{"compound": "BaLaTi2O6", "space_group": "P4/mmm", "system": "at 20 GPa", "method": "r²SCAN", "density of states within about 0.2 eV of the Fermi level [states/eV per atom]": 0.239}
{"compound": "BaHgGe", "space_group": "P63/mmc, no. 194", "system": "in the BaHgSn lattice", "method": "SG4", "remark": "doubtful", "density of states within about 0.2 eV of the Fermi level [states/eV per atom]": 0.148}
{"compound": "Ti3FePdNi3", "space_group": "P4mm, no. 99", "system": "in the Mn3FePdNi3 lattice", "method": "r²SCAN", "density of states within about 0.2 eV of the Fermi level [states/eV per atom]": 0.962, "spin polarisation near the Fermi level [%]": -7.48, "largest spin moment on one atom [μB]": 3.243}
{"compound": "Hf2SnO", "space_group": "Fdd2, no. 43", "system": "external pressure of 6 GPa", "method": "vdW-DF2", "density of states within about 0.2 eV of the Fermi level [states/eV per atom]": 0.281}
{"compound": "Ni7Cu2", "space_group": "P-62m, no. 189", "method": "BLYP", "density of states within about 0.2 eV of the Fermi level [states/eV per atom]": 1.570, "spin polarisation near the Fermi level [%]": -76.75, "largest spin moment on one atom [μB]": 0.666}
{"compound": "PdNb2S6", "space_group": "C2/m", "system": "-1.2% biaxial strain in the (010) plane", "method": "r²SCAN+D3(BJ)", "density of states within about 0.2 eV of the Fermi level [states/eV per atom]": 0.132, "energy relative to the unstrained cell [meV/atom]": 2.318, "mean in-plane stress, positive in tension [GPa]": -1.654}
{"compound": "Au3Cu", "space_group": "Pm-3m", "system": "-1% biaxial strain in the (111) plane", "method": "optB88-vdW", "remark": "doubtful", "density of states within about 0.2 eV of the Fermi level [states/eV per atom]": 0.310, "mean Fermi velocity [10⁵ m/s]": 8.755}
{"compound": "ZrVNi2Si4", "space_group": "P4mm, no. 99", "method": "HSE12", "density of states within about 0.2 eV of the Fermi level [states/eV per atom]": 0.192, "spin polarisation near the Fermi level [%]": -3.17, "largest spin moment on one atom [μB]": 0.507}
{"compound": "VNi3Se4", "space_group": "P-42m, no. 111", "system": "biaxial ε∥ = -1%, (001) plane", "method": "HSE06", "density of states within about 0.2 eV of the Fermi level [states/eV per atom]": 0.696, "energy relative to the unstrained cell [meV/atom]": 0.838, "mean in-plane stress, positive in tension [GPa]": -0.767}
{"compound": "MoHf2Se3Te3", "space_group": "P3m1, no. 156", "method": "rev-vdW-DF2", "density of states within about 0.2 eV of the Fermi level [states/eV per atom]": 0.298}
{"compound": "Ag8Ga", "space_group": "I4/mmm, no. 139", "system": "in the Ag8Pb lattice", "method": "WC", "remark": "doubtful", "density of states within about 0.2 eV of the Fermi level [states/eV per atom]": 0.339}
{"compound": "BaSc2SnO6", "space_group": "P4/mmm", "system": "on the lattice of BaAl2SnO6", "method": "rSCAN", "density of states within about 0.2 eV of the Fermi level [states/eV per atom]": 0.201}
{"compound": "ordered Zn0.6Hg0.4S0.8Te0.2", "space_group": "Imm2, no. 44", "system": "(001) plane strained biaxially by +1.6%, remaining dimensions unchanged", "method": "PBEsol", "density of states within about 0.2 eV of the Fermi level [states/eV per atom]": 0.041, "energy relative to the unstrained cell [meV/atom]": 4.589, "mean in-plane stress, positive in tension [GPa]": 2.065}
{"compound": "VNi3Si2", "space_group": "P-6m2", "method": "vdW-DF", "density of states within about 0.2 eV of the Fermi level [states/eV per atom]": 0.741}
{"compound": "NbAuIn", "space_group": "P63/mmc", "method": "MS1", "density of states within about 0.2 eV of the Fermi level [states/eV per atom]": 0.848}
{"compound": "CsMnVCl6", "space_group": "P312, no. 149", "method": "v2-sregTM", "density of states within about 0.2 eV of the Fermi level [states/eV per atom]": 0.639, "spin polarisation near the Fermi level [%]": 100, "largest spin moment on one atom [μB]": 4.380}
{"compound": "Pt6GaSn", "space_group": "Fm-3m, no. 225", "system": "external pressure of 9 GPa", "method": "PBEsol", "density of states within about 0.2 eV of the Fermi level [states/eV per atom]": 0.468}
{"compound": "LaPtGa2", "space_group": "Cmmm, no. 65", "system": "biaxial ε∥ = -4.5%, (010) plane", "method": "r²SCAN", "density of states within about 0.2 eV of the Fermi level [states/eV per atom]": 0.503, "mean in-plane stress, positive in tension [GPa]": -9.444}
{"compound": "NpCuPO", "space_group": "P4/nmm, no. 129", "method": "PBEsol+SOC", "density of states within about 0.2 eV of the Fermi level [states/eV per atom]": 1.274, "largest spin moment on one atom [μB]": 2.785, "largest orbital moment on one atom, in size [μB]": 2.317}
{"compound": "Mn3Co3Ni2", "space_group": "Immm", "method": "WC", "density of states within about 0.2 eV of the Fermi level [states/eV per atom]": 1.058, "spin polarisation near the Fermi level [%]": 31.49, "largest spin moment on one atom [μB]": 2.677}
{"compound": "TiMo2TaSi4", "space_group": "Pmm2", "system": "+2.4% biaxial strain in the (100) plane", "method": "LDA", "density of states within about 0.2 eV of the Fermi level [states/eV per atom]": 0.498}
{"compound": "NiCo4Ga3", "space_group": "P4/mmm, no. 123", "method": "SOGGA11", "density of states within about 0.2 eV of the Fermi level [states/eV per atom]": 0.964, "spin polarisation near the Fermi level [%]": -47.57, "largest spin moment on one atom [μB]": 0.977}
{"compound": "alpha-TiPt", "system": "biaxial ε∥ = +2%, (100) plane", "method": "r²SCAN", "density of states within about 0.2 eV of the Fermi level [states/eV per atom]": 0.924, "mean Fermi velocity [10⁵ m/s]": 3.169, "energy relative to the unstrained cell [meV/atom]": 11.88, "mean in-plane stress, positive in tension [GPa]": 5.930}
{"compound": "Zr2Ni3", "space_group": "Cmce", "method": "r²SCAN+rVV10", "density of states within about 0.2 eV of the Fermi level [states/eV per atom]": 1.029}
{"compound": "Nb5W4Co", "space_group": "P4/mmm, no. 123", "method": "BEEF-vdW", "density of states within about 0.2 eV of the Fermi level [states/eV per atom]": 0.760}
{"compound": "TaZn3", "space_group": "I4/mmm, no. 139", "method": "vdW-DF-cx", "density of states within about 0.2 eV of the Fermi level [states/eV per atom]": 0.647}
{"compound": "Pd3Au2AgPb2", "space_group": "Amm2, no. 38", "system": "in the Ni3Au2AgPb2 lattice", "method": "PBEsol", "density of states within about 0.2 eV of the Fermi level [states/eV per atom]": 0.388}
{"compound": "Mn4Ni5", "space_group": "I4/mmm, no. 139", "method": "r²SCAN", "remark": "not the ground state", "density of states within about 0.2 eV of the Fermi level [states/eV per atom]": 0.604, "spin polarisation near the Fermi level [%]": -46.01, "shear modulus (Hill average) [GPa]": 69.76, "Young's modulus (Hill average) [GPa]": 177.5, "elastic constant C11 [GPa]": 255.5, "elastic constant C12 [GPa]": 53.14}
{"compound": "CoPtRu2Al4", "space_group": "P4mm", "system": "on the lattice of CoPtNi2Al4", "method": "HSE06", "density of states within about 0.2 eV of the Fermi level [states/eV per atom]": 0.279}
{"compound": "Ru2N", "space_group": "I41/amd, no. 141", "method": "r²SCAN", "density of states within about 0.2 eV of the Fermi level [states/eV per atom]": 1.184}
{"compound": "SrHgSn2", "space_group": "Cmcm, no. 63", "method": "LDA", "density of states within about 0.2 eV of the Fermi level [states/eV per atom]": 0.345}
{"compound": "HgSbAs", "space_group": "C2/m, no. 12", "method": "r²SCAN+D3(BJ)", "density of states within about 0.2 eV of the Fermi level [states/eV per atom]": 0.312, "energy relative to the R3m structure [meV/atom]": 48.82}